Computed values

| Formula | Space group | Theory | Remark | K0 [GPa] | measured |
|---|---|---|---|---|---|
| MnFeCo₂₀Ni₂ | Amm2 | PET-OMat-S (machine-learned potential) | - | 108 | - |
| α-quartz SiO2 | P3221 | DFT (PBEsol) | - | 30 | bulk modulus = 38 GPa (trigonal, polycrystal, 293 K) |
| CsLi2BiBr6 | R-3 | PET-OMat-S+D3(BJ) (machine-learned potential) | - | 13 | - |
| Ta₂Ni₃Al | P6₃/mmc | DFT (PBEsol) | - | 220 | - |
| ScAlTe₃ | R3̄ | DFT (r2SCAN) | - | 40 | - |
| MgNiSi | Pnma | DFT (PBEsol) | - | 117 | - |
| SrMg4Ag2 | P42/mnm | PET-MAD-S 1.6 (machine-learned potential) | - | 43 | - |
| Sc₄P₃Se | Pm3̄m | HSEsol | - | 108 | - |
| Ag₂Al₂SO₃ | C2 | DFT (PBEsol) | - | 92 | - |
| Au₃Ag₂Zn₂ | C2/m | MACE-MPA-0 (machine-learned potential) | - | 95 | - |
| ordered Ta₀.₅Nb₀.₅Au₂ | Cmmm | DFT (r2SCAN) | - | 203 | - |
| FeCo₅Ni₂ | I4/mmm | MACE-MPA-0 (machine-learned potential) | - | 185 | - |
| Sr₂SH₂ | P3̄m1 | PET-MAD-S 1.6 (machine-learned potential) | - | 45 | - |
| Ca3AuSn3Ge2 | P-62m | DFT (PBEsol) | - | 56 | - |
| Mn₃Co | Fm3̄m | DFT (PBEsol) | doubtful | 198 | - |
| BaBi₂O₄ | R3̄m | rVV10 | - | 63 | - |
| Pt₂PdCu₃ | P4/mmm | EAM (force field) | - | 172 | - |
| BaCoGa₆ | P4/mmm | HISS | - | 76 | - |
| CdHgMg4S4Se2 | Pm | PET-OMAD-S (machine-learned potential) | - | 53 | - |
| K₅RbBr₆ | Cm | hybrid DFT (HSE06) | - | 14 | - |
| Ti₂TaNi | P4/mmm | MACE-MPA-0 (machine-learned potential) | doubtful: it relaxed to a cell whose proportions differ from the given one's by over 8% | 153 | - |
| AuCuSn₃ | P1̄ | PET-OMat-S (machine-learned potential) | - | 61 | - |
| CuAsSe₂ | Pna2₁ | DFT (PBEsol) | - | 41 | - |
| Li3AlGa2O6 | Cm | MACE-MPA-0 (machine-learned potential) | - | 84 | - |
| V₂IrRh₅ | Amm2 | DFT (PBEsol) | - | 298 | - |
| CdHg₂Zn₂Te₅ | R3m | SevenNet-0 (machine-learned potential) | - | 36 | - |
| Cs2YbBr4 | I4/mmm | DFT (PBEsol) | - | 18 | - |
| Ca₂PdIn₈ | P4/mmm | HSE03 | - | 47 | - |
| SrCa2O3 | P-3m1 | rigid-ion Morse (force field) | - | 103 | - |
| LuSc5IrO12 | P1 | hybrid DFT (HSE06) | - | 175 | - |
| La₁₂AsPS₁₀ | C2/m | PET-OMat-S (machine-learned potential) | - | 76 | - |
| BeZn3SeTe3 | Cm | hybrid DFT (HSE06) | - | 53 | - |